Relaxed structures from a DFT study of Ga on Al's site at the Sb core of the 90° Shockley partial in AlSb (F-43m)

They can include metastable forms and reference structures, such as a clean host or a free molecule. Learned potentials proposed many of the starting structures, and made any amorphous part.

The defect in the dipole's cell (Al287GaSb288, charge +2), relaxed in r2SCAN:
576
Lattice="21.3824 -21.4636 0.0156 23.9224 21.4636 -0.0279 0 0 17.4789" pbc="T T T"
Al 24.749 -17.426 0.013
Sb 24.634 -14.753 0.008
Sb 17.07 -14.748 0.011
Al 19.597 -13.851 0.012
Sb 11.959 -11.182 0.022
Sb 19.562 -11.17 0.009
Al 22.089 -10.279 0.006
Sb 22.126 -7.6 0.007
Sb 29.623 -7.616 0.001
Al 32.135 -6.753 0.022
Al 9.378 -6.683 0.016
Al 17.094 -6.7 0.002
Al 24.65 -6.701 0.004
Sb 32.195 -4.077 0.021
Sb 39.475 -4.129 -0.007
Sb 9.285 -3.996 0.018
Sb 17.221 -4.02 -0.001
Sb 24.779 -4.021 0.002
Al 4.178 -3.128 0.01
Al 19.788 -3.132 0.002
Al 27.307 -3.115 -0.006
Sb 20.15 -0.469 -0.001
Al 1.241 0.459 0.01
Sb 23.027 3.126 -0.003
Sb 38.588 3.079 0.015
Sb 15.626 3.262 -0.002
Al 25.566 4.039 -0.003
Al 41.111 4.036 -0.01
Al 18.129 4.083 -0.001
Sb 33.326 6.647 0.035
Sb 18.201 6.736 0.007
Sb 25.688 6.714 0
Al 20.705 7.617 0
Al 28.226 7.599 0.006
Al 35.871 7.571 0.001
Sb 13.215 10.255 -0.012
Sb 20.727 10.283 0.005
Sb 28.267 10.281 0.001
Al 15.721 11.12 0.029
Al 23.232 11.186 -0.004
Al 30.801 11.169 0.014
Sb 23.191 13.862 -0.008
Sb 30.775 13.859 -0.004
Al 18.185 14.673 -0.006
Al 25.702 14.757 -0.011
Sb 25.586 17.435 -0.022
Al 20.547 18.313 -0.015
Sb 3.804 -0.456 0.073
Al 8.653 0.461 0.08
Al 33.303 3.943 0.088
Sb 15.694 13.778 0.073
Al 34.717 -3.279 0.213
Al 15.107 0.672 0.284
Sb 35.257 -0.671 0.738
Al 12.719 0.67 1.443
Sb 37.904 -0.689 1.933
Sb 13.318 -3.903 2.031
Al 13.26 -6.615 2.123
Sb 31.34 -0.503 2.126
Al 26.468 0.466 2.105
Al 42.806 0.478 2.148
Sb 11.936 3.173 2.069
Al 7.062 4.09 2.142
Al 9.474 7.637 2.127
Sb 18.492 -18.322 2.191
Al 21.004 -17.416 2.195
Sb 20.873 -14.746 2.192
Sb 28.363 -14.718 2.172
Al 15.754 -13.892 2.196
Al 23.384 -13.85 2.19
Sb 15.75 -11.189 2.189
Sb 23.344 -11.177 2.187
Sb 30.831 -11.177 2.171
Al 33.349 -10.355 2.184
Al 18.29 -10.284 2.196
Al 25.852 -10.275 2.189
Al 10.695 -10.246 2.211
Sb 33.34 -7.708 2.187
Sb 18.333 -7.594 2.201
Sb 25.881 -7.603 2.186
Sb 10.709 -7.531 2.199
Al 20.877 -6.707 2.193
Al 28.394 -6.722 2.182
Sb 5.492 -4.004 2.203
Sb 21.009 -4.025 2.199
Sb 28.492 -4.045 2.179
Ga 38.26 -3.319 2.191
Al 31.003 -3.179 2.2
Al 8.019 -3.065 2.239
Al 15.958 -3.086 2.163
Al 23.554 -3.115 2.184
Sb 23.904 -0.448 2.164
Al 5.094 0.467 2.243
Al 19.018 0.461 2.207
Sb 4.607 3.119 2.182
Sb 19.293 3.126 2.188
Sb 26.834 3.129 2.17
Al 37.182 3.891 2.195
Al 21.809 4.033 2.185
Al 29.415 3.998 2.179
Al 14.386 4.154 2.16
Sb 37.134 6.61 2.179
Sb 21.926 6.705 2.186
Sb 29.504 6.686 2.184
Sb 14.45 6.793 2.189
Al 16.967 7.608 2.194
Al 24.442 7.614 2.185
Al 32.06 7.558 2.229
Sb 16.975 10.262 2.209
Sb 24.483 10.292 2.184
Sb 32.091 10.266 2.199
Al 19.473 11.159 2.19
Al 27.005 11.189 2.184
Sb 19.433 13.827 2.189
Sb 26.98 13.872 2.178
Al 21.925 14.739 2.179
Al 29.505 14.774 2.183
Sb 21.806 17.414 2.167
Al 24.295 18.327 2.162
Sb 23.952 21 2.163
Al 35.837 -6.859 2.299
Sb 16.506 -0.454 2.262
Sb 34.534 3.034 2.323
Sb 35.802 -4.207 2.422
Sb 7.698 -0.389 2.406
Al 33.789 0.453 2.656
Sb 12.77 -0.412 3.982
Al 38.91 0.449 4.229
Sb 14.508 -7.528 4.341
Al 12.144 -3.024 4.269
Sb 27.584 -0.456 4.33
Sb 41.501 -0.461 4.271
Al 30.092 0.459 4.255
Sb 15.561 3.127 4.323
Al 41.108 4.028 4.341
Al 10.739 4.129 4.282
Sb 10.721 6.779 4.302
Sb 25.566 17.421 4.349
Al 20.549 18.336 4.34
Sb 22.257 -18.333 4.38
Al 24.752 -17.423 4.379
Sb 17.068 -14.758 4.375
Sb 24.628 -14.756 4.376
Al 19.597 -13.86 4.376
Al 27.124 -13.858 4.371
Sb 11.961 -11.193 4.387
Sb 19.566 -11.181 4.374
Sb 27.077 -11.195 4.37
Al 22.091 -10.287 4.373
Al 29.581 -10.325 4.359
Al 14.487 -10.24 4.365
Sb 29.576 -7.672 4.366
Sb 22.13 -7.61 4.372
Al 32.096 -6.894 4.372
Al 17.072 -6.668 4.382
Al 24.65 -6.704 4.369
Al 9.451 -6.567 4.388
Sb 32.096 -4.259 4.358
Sb 39.485 -4.1 4.394
Sb 17.168 -3.976 4.393
Sb 24.775 -4.028 4.365
Sb 9.476 -3.83 4.39
Al 4.151 -3.141 4.378
Al 19.758 -3.113 4.378
Al 27.298 -3.129 4.361
Sb 3.794 -0.467 4.375
Sb 20.132 -0.449 4.438
Al 1.261 0.467 4.354
Al 15.274 0.452 4.429
Al 22.699 0.46 4.379
Sb 23.039 3.125 4.366
Sb 30.663 3.091 4.391
Sb 38.566 3.108 4.357
Sb 8.244 3.251 4.354
Al 18.066 4.02 4.368
Al 25.58 4.035 4.357
Sb 33.322 6.636 4.441
Sb 18.172 6.69 4.378
Sb 25.702 6.716 4.364
Al 13.217 7.648 4.37
Al 20.681 7.587 4.37
Al 28.24 7.611 4.364
Al 35.872 7.557 4.372
Sb 13.208 10.293 4.374
Sb 20.714 10.258 4.37
Sb 28.291 10.302 4.364
Al 15.73 11.109 4.402
Al 23.219 11.171 4.369
Al 30.828 11.213 4.374
Sb 15.714 13.756 4.445
Sb 23.181 13.847 4.364
Sb 30.838 13.921 4.361
Al 18.186 14.694 4.38
Al 25.69 14.744 4.36
Al 33.289 3.93 4.509
Al 34.518 -3.303 4.602
Al 8.802 0.665 4.66
Sb 34.006 -0.684 5.142
Al 11.184 0.664 5.814
Sb 31.348 -0.674 6.308
Sb 11.918 3.17 6.449
Sb 15.77 -11.156 6.546
Sb 30.832 -11.178 6.544
Al 13.257 -6.614 6.545
Sb 13.312 -3.9 6.536
Al 30.959 -3.305 6.533
Sb 37.905 -0.512 6.469
Al 26.446 0.481 6.536
Al 42.78 0.463 6.462
Al 21.799 4.019 6.548
Al 14.41 4.055 6.515
Sb 14.437 6.716 6.536
Al 9.48 7.63 6.502
Al 24.44 7.601 6.549
Al 27.003 11.174 6.549
Sb 26.971 13.856 6.543
Al 21.924 14.745 6.546
Al 29.496 14.75 6.541
Sb 21.803 17.424 6.53
Al 24.295 18.335 6.532
Sb 23.961 21.012 6.504
Sb 18.466 -18.334 6.557
Al 20.985 -17.429 6.563
Sb 20.861 -14.756 6.564
Sb 28.363 -14.713 6.57
Al 23.374 -13.863 6.563
Al 15.798 -13.845 6.56
Sb 23.333 -11.189 6.561
Al 10.696 -10.251 6.572
Al 18.308 -10.272 6.557
Al 25.841 -10.291 6.553
Al 33.342 -10.328 6.576
Sb 33.334 -7.68 6.584
Sb 18.348 -7.591 6.552
Sb 25.862 -7.623 6.556
Sb 10.709 -7.536 6.569
Al 35.841 -6.85 6.638
Al 28.375 -6.761 6.554
Al 20.888 -6.705 6.555
Sb 28.444 -4.097 6.553
Sb 5.47 -4.032 6.554
Sb 21.019 -4.028 6.551
Al 38.222 -3.193 6.56
Al 7.99 -3.09 6.557
Al 15.925 -3.055 6.6
Al 23.563 -3.119 6.552
Sb 23.916 -0.454 6.558
Al 4.916 0.471 6.587
Al 18.839 0.457 6.615
Sb 4.604 3.136 6.551
Sb 19.273 3.112 6.555
Sb 26.815 3.142 6.552
Al 29.379 4.03 6.55
Al 37.281 4.013 6.579
Al 7.072 4.095 6.568
Sb 21.921 6.696 6.553
Sb 29.491 6.71 6.558
Sb 37.193 6.697 6.555
Al 16.946 7.585 6.563
Al 32.043 7.589 6.597
Sb 16.967 10.244 6.585
Sb 24.481 10.28 6.551
Sb 32.085 10.287 6.567
Al 19.47 11.138 6.555
Sb 19.441 13.804 6.552
Sb 35.808 -4.199 6.717
Sb 7.421 -0.458 6.661
Sb 34.742 3.085 6.699
Sb 16.225 -0.381 6.766
Al 35.474 0.5 7.02
Sb 11.149 -0.443 8.342
Al 11.811 -3.055 8.632
Al 39.156 0.445 8.601
Al 30.352 0.455 8.61
Al 10.748 4.112 8.642
Sb 22.252 -18.337 8.748
Sb 24.634 -14.753 8.747
Sb 17.071 -14.746 8.75
Al 27.12 -13.814 8.742
Sb 19.563 -11.169 8.748
Sb 27.091 -11.153 8.741
Al 14.497 -10.269 8.736
Al 22.089 -10.279 8.746
Al 29.603 -10.283 8.729
Sb 14.538 -7.573 8.71
Sb 22.126 -7.599 8.746
Sb 29.623 -7.616 8.74
Al 17.094 -6.7 8.741
Al 24.65 -6.701 8.743
Sb 39.478 -4.131 8.72
Sb 17.221 -4.02 8.739
Sb 24.78 -4.021 8.741
Al 4.177 -3.128 8.75
Al 19.788 -3.132 8.742
Al 27.308 -3.116 8.733
Sb 20.15 -0.469 8.739
Sb 27.756 -0.454 8.657
Sb 41.663 -0.47 8.683
Al 22.683 0.463 8.724
Sb 8.301 3.134 8.726
Sb 23.027 3.126 8.737
Sb 30.695 3.112 8.708
Sb 15.626 3.262 8.737
Al 25.566 4.039 8.736
Al 41.113 4.039 8.729
Al 18.128 4.083 8.739
Sb 18.201 6.736 8.747
Sb 25.688 6.714 8.74
Sb 10.713 6.761 8.684
Al 13.221 7.606 8.72
Al 20.704 7.618 8.739
Al 28.226 7.599 8.745
Al 35.871 7.571 8.741
Sb 13.215 10.255 8.728
Sb 20.727 10.284 8.744
Sb 28.267 10.281 8.741
Al 23.231 11.186 8.735
Sb 23.191 13.863 8.731
Sb 30.775 13.859 8.736
Al 18.186 14.672 8.73
Al 25.702 14.757 8.729
Sb 25.584 17.435 8.717
Al 20.549 18.312 8.72
Al 24.748 -17.426 8.753
Al 19.598 -13.85 8.751
Sb 11.959 -11.182 8.761
Al 32.134 -6.754 8.761
Al 9.378 -6.684 8.755
Sb 32.194 -4.078 8.76
Sb 9.284 -3.996 8.758
Sb 3.804 -0.456 8.812
Al 1.241 0.459 8.75
Al 8.654 0.461 8.82
Sb 38.59 3.085 8.751
Al 33.303 3.943 8.828
Sb 33.327 6.647 8.774
Al 15.72 11.121 8.769
Al 30.801 11.169 8.754
Sb 15.694 13.779 8.813
Al 34.716 -3.28 8.953
Al 15.107 0.672 9.023
Sb 35.251 -0.67 9.474
Al 12.719 0.67 10.183
Sb 37.897 -0.668 10.67
Sb 13.318 -3.904 10.771
Al 26.468 0.466 10.844
Sb 11.936 3.173 10.808
Sb 18.492 -18.323 10.93
Al 21.004 -17.417 10.934
Sb 20.873 -14.746 10.932
Sb 28.363 -14.718 10.911
Al 15.754 -13.892 10.935
Al 23.383 -13.851 10.929
Sb 15.75 -11.188 10.929
Sb 23.343 -11.177 10.927
Sb 30.83 -11.178 10.91
Al 33.348 -10.357 10.923
Al 18.291 -10.284 10.935
Al 25.852 -10.275 10.928
Sb 33.338 -7.712 10.927
Sb 18.333 -7.594 10.941
Sb 25.881 -7.604 10.926
Sb 10.709 -7.531 10.938
Al 20.877 -6.707 10.933
Al 28.393 -6.723 10.921
Al 13.26 -6.615 10.862
Sb 5.492 -4.004 10.943
Sb 21.01 -4.025 10.938
Sb 28.491 -4.046 10.918
Al 38.261 -3.31 10.929
Al 31.003 -3.18 10.939
Al 15.958 -3.086 10.902
Al 23.555 -3.115 10.923
Sb 31.339 -0.504 10.866
Sb 23.904 -0.448 10.903
Al 19.018 0.461 10.946
Al 42.805 0.477 10.887
Sb 4.607 3.118 10.921
Sb 19.293 3.126 10.927
Sb 26.835 3.128 10.909
Al 37.184 3.891 10.934
Al 21.809 4.033 10.925
Al 29.415 3.997 10.919
Al 7.062 4.09 10.882
Al 14.386 4.154 10.9
Sb 37.134 6.61 10.918
Sb 21.926 6.706 10.925
Sb 29.504 6.686 10.923
Sb 14.45 6.793 10.928
Al 9.473 7.636 10.866
Al 16.967 7.608 10.933
Al 24.442 7.615 10.925
Sb 16.974 10.263 10.949
Sb 24.483 10.293 10.923
Sb 32.091 10.266 10.939
Al 19.473 11.16 10.93
Al 27.005 11.189 10.924
Sb 19.432 13.828 10.929
Sb 26.98 13.872 10.917
Al 21.924 14.74 10.918
Al 29.505 14.774 10.923
Sb 21.804 17.414 10.906
Al 24.293 18.326 10.901
Sb 23.951 21 10.903
Al 10.695 -10.247 10.95
Al 35.832 -6.86 11.04
Al 8.018 -3.065 10.979
Sb 16.506 -0.454 11.001
Al 5.093 0.467 10.982
Al 32.061 7.557 10.969
Sb 7.698 -0.389 11.146
Sb 34.535 3.033 11.063
Sb 35.795 -4.209 11.166
Al 33.788 0.454 11.397
Sb 12.77 -0.412 12.722
Al 12.144 -3.024 13.009
Sb 41.5 -0.462 13.01
Al 30.091 0.459 12.995
Al 38.91 0.455 12.971
Al 10.739 4.129 13.022
Sb 10.721 6.779 13.042
Sb 22.256 -18.334 13.119
Al 24.752 -17.423 13.119
Sb 17.068 -14.757 13.114
Sb 24.627 -14.756 13.115
Al 19.597 -13.859 13.115
Al 27.124 -13.858 13.11
Sb 11.961 -11.193 13.127
Sb 19.566 -11.18 13.114
Sb 27.076 -11.195 13.11
Al 22.091 -10.287 13.112
Al 29.58 -10.325 13.099
Al 14.487 -10.24 13.105
Sb 29.574 -7.673 13.106
Sb 22.13 -7.61 13.111
Sb 14.508 -7.528 13.081
Al 32.094 -6.895 13.112
Al 17.072 -6.668 13.122
Al 24.65 -6.704 13.109
Al 9.451 -6.567 13.128
Sb 32.089 -4.26 13.101
Sb 39.485 -4.104 13.145
Sb 17.168 -3.976 13.132
Sb 24.775 -4.029 13.105
Sb 9.476 -3.83 13.129
Al 4.15 -3.141 13.117
Al 19.758 -3.113 13.118
Al 27.297 -3.129 13.1
Sb 3.793 -0.468 13.115
Sb 27.584 -0.456 13.069
Al 1.26 0.467 13.094
Al 22.699 0.46 13.118
Sb 15.561 3.127 13.062
Sb 23.038 3.125 13.106
Sb 30.664 3.091 13.13
Sb 38.566 3.112 13.099
Sb 8.244 3.251 13.093
Al 18.066 4.02 13.107
Al 25.58 4.035 13.096
Al 41.109 4.029 13.081
Sb 18.172 6.69 13.117
Sb 25.702 6.716 13.103
Al 13.217 7.648 13.109
Al 20.68 7.588 13.109
Al 28.24 7.611 13.104
Al 35.872 7.557 13.112
Sb 13.208 10.293 13.114
Sb 20.714 10.259 13.11
Sb 28.291 10.302 13.104
Al 15.73 11.109 13.141
Al 23.218 11.171 13.108
Al 30.827 11.213 13.114
Sb 23.18 13.847 13.103
Sb 30.837 13.921 13.101
Al 18.187 14.691 13.124
Al 25.689 14.744 13.099
Sb 25.565 17.421 13.089
Al 20.549 18.333 13.084
Sb 20.132 -0.449 13.177
Al 15.274 0.452 13.169
Al 33.29 3.929 13.249
Sb 33.322 6.635 13.181
Sb 15.714 13.756 13.184
Al 34.509 -3.306 13.344
Al 8.802 0.665 13.399
Sb 34.006 -0.685 13.883
Al 11.184 0.664 14.553
Sb 31.347 -0.674 15.047
Sb 37.905 -0.514 15.207
Al 42.779 0.462 15.201
Sb 11.918 3.17 15.188
Al 9.48 7.63 15.242
Sb 23.96 21.012 15.244
Sb 18.466 -18.334 15.297
Al 20.985 -17.43 15.302
Sb 20.86 -14.756 15.304
Sb 28.363 -14.714 15.309
Al 23.374 -13.863 15.302
Al 15.798 -13.845 15.3
Sb 15.77 -11.156 15.286
Sb 23.332 -11.189 15.301
Sb 30.832 -11.178 15.284
Al 10.696 -10.251 15.311
Al 18.308 -10.273 15.297
Al 25.84 -10.291 15.293
Al 33.341 -10.329 15.315
Sb 33.334 -7.68 15.323
Sb 18.348 -7.591 15.292
Sb 25.861 -7.623 15.296
Sb 10.709 -7.536 15.308
Al 28.375 -6.761 15.294
Al 20.888 -6.705 15.294
Al 13.257 -6.614 15.285
Sb 28.442 -4.097 15.293
Sb 5.47 -4.032 15.293
Sb 21.019 -4.028 15.29
Sb 13.312 -3.9 15.275
Al 30.956 -3.305 15.275
Al 38.221 -3.194 15.309
Al 7.99 -3.09 15.296
Al 15.925 -3.055 15.34
Al 23.563 -3.119 15.291
Sb 23.916 -0.454 15.298
Al 4.915 0.471 15.326
Al 26.445 0.481 15.276
Sb 4.603 3.135 15.291
Sb 19.273 3.111 15.294
Sb 26.815 3.142 15.291
Al 21.799 4.019 15.288
Al 29.379 4.03 15.289
Al 37.281 4.011 15.321
Al 7.072 4.095 15.307
Al 14.41 4.055 15.254
Sb 14.437 6.716 15.276
Sb 21.921 6.696 15.292
Sb 29.491 6.71 15.297
Sb 37.193 6.696 15.296
Al 16.946 7.585 15.302
Al 24.44 7.601 15.288
Al 32.042 7.589 15.336
Sb 16.967 10.244 15.324
Sb 24.481 10.28 15.29
Sb 32.085 10.287 15.306
Al 19.47 11.138 15.296
Al 27.003 11.174 15.289
Sb 19.441 13.803 15.295
Sb 26.971 13.856 15.282
Al 21.924 14.745 15.286
Al 29.495 14.75 15.281
Sb 21.803 17.424 15.273
Al 24.295 18.335 15.273
Al 35.84 -6.851 15.378
Sb 7.42 -0.458 15.4
Al 18.839 0.457 15.355
Sb 34.742 3.082 15.439
Sb 35.807 -4.2 15.456
Sb 16.225 -0.381 15.505
Al 35.475 0.497 15.761
Sb 11.149 -0.443 17.082
Al 39.155 0.437 17.344
Al 30.351 0.455 17.35
Sb 14.538 -7.573 17.449
Al 11.811 -3.055 17.371
Sb 27.755 -0.454 17.396
Sb 41.664 -0.47 17.423
Sb 30.695 3.112 17.448
Al 10.748 4.112 17.381
Sb 10.713 6.761 17.423
Sb 22.252 -18.337 17.487
Al 27.121 -13.814 17.482
Sb 27.092 -11.153 17.48
Al 14.497 -10.269 17.476
Al 29.604 -10.282 17.469
Al 22.683 0.463 17.464
Sb 8.301 3.134 17.465
Al 13.221 7.606 17.46
